Computed values

Compound	Case	Functional	Remark	Result
SiH2 on F-terminated monoclinic HfO2(-111), 18.3 F per nm²	coverage 0.76 per nm², intact	r²SCAN+rVV10	not checked against measurements; the surface is metastable, as it has a lower form; a bond of the surface opens	electronic adsorption energy ΔE_ads, exothermic negative -1.31 eV
hydroxylated monoclinic ZrO2(-111), with 4.5 bridging OH per nm²	C atom (in C9H17N2O3Zr; bonded to H, 2 C and Zr; C-C 1.39 to 1.41 Å, C-Zr 2.55 Å) of the adsorbed product of the step O-Zr(C5H5)(NMe2)2* + O3 → O-Zr(NMe2)2(C5H5O3)* (earlier: ZrCp(NMe2)3 binds at O-H and loses NMe2 as HNMe2), coverage 0.75 per nm²	HSE06 ΔSCF on r²SCAN+rVV10 geometries	its lab check passed, but had no case like this; the product may have lower forms	C 1s binding energy (referenced to the vacuum level of the adsorbate-free surface, calibrated to one measured line) 289.94 eV
a-Si4O5N2	reaction Si-N + NH3 → Si-NH2 + H-N of one molecule with one Si-N bond, at one 1.81 Å bond picked for a low transition state, with the attacked Si bonded to 2 O and 2 N, and the leaving N to 3 Si at angles of 86° and 150° to the bond	r²SCAN on r²SCAN+rVV10 geometries	the same calculation in r2SCAN+rVV10 missed its lab check on reaction energies; a learned potential made the glass	reaction energy relative to the gas-phase molecule and the pristine glass (negative = exothermic) -0.17 eV
Si-terminated C54 TiSi2(111) slab with Sb substituted at one Si site 3.1 Å below the surface	axes a < b < c	r²SCAN+rVV10 on rescaled rev-vdW-DF2 geometries	the same calculation in rev-vdW-DF2 missed its lab check on pure metals; the clean surface is partly reconstructed	substitution energy E_sub with SbH3 gas minus 3/2 H2 as the Sb reservoir and solid Si as the Si reservoir -0.18 eV; segregation energy ΔE_seg referenced to a like site 4.4 Å beneath the surface (negative values favour this site) -0.03 eV